Computed values

- ordered In1.5Ga0.5O3 [R-3], Vac_O, 18f site at (0.02, 0.2, 0.4): r2SCAN with HSE06 band edges (remark: further charges may be stable) (+2/+1) level relative to the valence band maximum 2.70 eV, (+2/+1) level's depth below the conduction band minimum 0.29 eV, (+1/0) level relative to the valence band maximum 2.76 eV, (+1/0) level's depth below the conduction band minimum 0.23 eV
- V2MgAg2BaO8 [P-3, trigonal], holmium atom occupying a silver lattice site: r2SCAN with HSE06 band edges (remark: further charges may be stable; 4f levels left out) (+2/+1) level relative to the valence band maximum 3.21 eV, (+2/+1) level's depth below the conduction band minimum 1.21 eV, (+1/0) level relative to the valence band maximum 3.61 eV, (+1/0) level's depth below the conduction band minimum 0.82 eV
- barium indium selenide BaIn2Se4 [Fddd], H_i: r2SCAN+rVV10 with HSE06 band edges (+1/-1) level relative to the valence band maximum 1.66 eV, (+1/-1) level's depth below the conduction band minimum 1.01 eV
- lanthanum tungsten oxide La2W2O9 [P-1], N_O, 2i Wyckoff site with reduced coordinates (0.49, 0.15, 0.72): r2SCAN with HSE06 band edges (remark: further charges may be stable) (+3/+2) level relative to the valence band maximum 1.43 eV, (+3/+2) level's depth below the conduction band minimum 3.06 eV, (+2/+1) level relative to the valence band maximum 1.62 eV, (+2/+1) level's depth below the conduction band minimum 2.87 eV, (+1/-1) level relative to the valence band maximum 2.07 eV, (+1/-1) level's depth below the conduction band minimum 2.41 eV